{"compound": "barium calcium niobium oxide Ba2CaNbO6", "space_group": "C2/m", "method": "r2SCAN meta-GGA", "density of states N(E) averaged over approximately E_F ± 0.2 eV [states/eV per atom]": 0.931}
{"compound": "In3Sb2As", "space_group": "I-4m2", "method": "r2SCAN meta-GGA", "frequency of the lowest Γ-point optical mode (negative values denote imaginary frequencies) [cm-1]": 40.22}
{"compound": "scandium indium nitride Sc5InN6", "space_group": "P2/m", "method": "DFT (PBEsol)", "harmonic mean of the directional hole effective masses [mₑ]": 0.418}
{"compound": "Sr-Mg-Ag-Bi compound Sr3Mg2Ag2Bi4", "space_group": "P-3m1", "system": "+1.2% isotropic strain within the (0001) plane", "method": "SCAN0", "theoretical lowest direct band-gap energy E_dir [eV]": 0.500}
{"compound": "In4GeO3", "space_group": "I4/mmm", "method": "DFT (PBEsol)", "density of states N(E) averaged over approximately E_F ± 0.2 eV [states/eV per atom]": 0.317}
{"compound": "Hf-Ti-Mo compound Hf4TiMo", "space_group": "Amm2", "method": "PET-OMat-S (machine-learned potential)", "ΔH_f [eV/atom]": 0.03}
{"compound": "Ni-Ag compound Ni2Ag3", "space_group": "I4/mmm", "method": "DFT (PBEsol)", "average volume per atom [Å³ per atom]": 14.1}
{"compound": "Cd3Hg2SSe4", "space_group": "R3m", "system": "+2% uniaxial strain along [0001]", "method": "r2SCAN meta-GGA", "average volume per atom [Å³ per atom]": 28.7}
{"compound": "iron iridium selenide FeIrSe3", "space_group": "Cmc21", "method": "DFT (PBEsol)", "average volume per atom [Å³ per atom]": 16.7}
{"compound": "CS2", "space_group": "Pnma", "method": "r²SCAN+D3(BJ)", "average volume per atom [Å³ per atom]": 26.0}
{"compound": "SnGeS2Se2", "system": "sheet", "method": "DFT (PBEsol)", "theoretical electronic band gap [eV]": 0.40}
{"compound": "Au3In2", "space_group": "P-3m1", "method": "DFT (PBEsol)", "average volume per atom [Å³ per atom]": 20.7}